1. Ag₆TeO₆ (R3̄, No. 148): r2SCAN B0 69 GPa
2. CsMnIn₂Br₅ (I4/mcm, No. 140): r2SCAN+U+rVV10 shifted to the HSE06 gap long-wavelength refractive index 2.10, high-frequency relative permittivity 4.42, real part of the complex refractive index at 589 nm 2.22, static electronic birefringence 0.045, Δn at 589 nm 0.068, Abbe coefficient 12
3. K3Ir(CN)6 (Pbcn): r2SCAN K 3p electron count per atom (filled states) 6.0, VBM-referenced center of mass of the occupied K 3p partial DOS -11.12 eV, Ir 5d electron count per atom (filled states) 7.5, VBM-referenced center of mass of the occupied Ir 5d partial DOS -2.70 eV, C 2p electron count per atom (filled states) 2.5, VBM-referenced center of mass of the occupied C 2p partial DOS -2.84 eV
4. PuOsB4 (Pbam): r2SCAN Bader volume averaged over Pu sites 16.2 Å3, Bader volume averaged over Os sites 14.7 Å3, Bader volume averaged over B sites 7.7 Å3